SnBaGe2O7 in #74
functional: PBE0
calculated band gap Eg: 3.24 eV